low-density non-crystalline InGaZnO4 (mass density 5.53 g/cm³), H atom (of a hydroxyl; nearest O at 0.979 and 2.02 Å; its O has Ga at 1.92 Å (which has 5 O), Zn at 2.09 Å (4 O), Zn at 2.13 Å (4 O)) at interstitial H (charge +1; as a hydroxyl; nearest metals Zn at 2.4 Å, Zn at 2.4 Å, Zn at 2.4 Å, Ga at 2.4 Å and In at 2.7 Å) / r2SCAN (remark: such values missed their lab check, which had only other elements; a learned potential made the glass) / ²H quadrupolar coupling constant (C_Q) 0.253 MHz / EFG asymmetry parameter η 0.05